Computed values

formula & case & functional & remark & adsorption energy before reaction (negative if bound) [eV] & E$_{rxn}$ (product vs. separated reactants) [eV] \\
\hline
otherwise Cl-terminated Ge(001)-(2×1) & reaction AsH2C(CH3)3(g) → AsHC(CH3)3* + H* (dissociative adsorption) at the two atoms of one dimer (bare Ge and bare Ge), periodic surface cell, 2.56 nm² & r2SCAN+rVV10 & not checked against measurements & -1.91 & -1.99 \\